First-principles data

trigonal Ti10Si7 (P-31m, #162), point defect As(Si) (12-fold site), substituted fraction x = 1/14 by MS-B86bl (remark: doubtful: it includes the strain energy of another functional's geometry) → substitution energy -0.71 eV
Sr2GeSe4 (Ama2), I substituting for Se (3-fold site), 1 in 16 by HSE06 → lattice constant a 10.75 Å, lattice constant b 10.66 Å, lattice constant c 7.449 Å, mean distance from the doped site to its nearest neighbour 3.073 Å, change in volume per atom 3.109 %
YNiZnSi2 (I-4m2), (100) surface, 3.9 Å film by LDA → density of states within about 0.2 eV of the Fermi level 0.429 states/eV per atom
cubic BaInBi4 (F-43m, #216), point defect Sb(Bi), dopant: Sb, 25% by vdW-DF-cx → density of states within about 0.4 eV of the Fermi level 0.482 states/eV per atom